DFT results

[HSE06+D3(BJ)] GaI2InSe2 (Cm, No. 8), biaxial ε∥ = -0.75%, (010) plane (remark: without LO-TO splitting): highest zone-center phonon frequency = 268 cm-1
[HSE06] GeSiZr4 (I422, No. 97): volume = 19.6 Å³/atom
[HSE06] HfO8SiTi2 (Imm2, No. 44): volume = 10.2 Å³/atom
[r2SCAN] BaAg2SiSe4 (I-42m) (remark: without LO-TO splitting): highest zone-center phonon frequency = 408 cm-1
[PBEsol] In6P5Sb (C222, No. 21) (remark: doubtful: the gap is so narrow that the bands may be inverted): hole mass (harmonic mean over directions) = 0.066 m_e
[r2SCAN] Na2NiO2 (P-3m1, No. 164): density = 3.170 g/cm³, mean distance to the nearest neighbour = 2.125 Å, lattice constant a = 3.103 Å, lattice constant c = 8.583 Å, mean distance from the Na site to its 4 nearest neighbours = 2.389 Å
[HSE06] MoPt2-type Ni2V, under uniaxial strain of +2% in the [001] direction (remark: without LO-TO splitting): highest zone-center phonon frequency = 280 cm-1
[optB88-vdW] MoS6V2 (R-3, No. 148), under uniaxial strain of +0.8% in the [11-20] direction: density of states within about 0.2 eV of the Fermi level = 0.655 states/eV per atom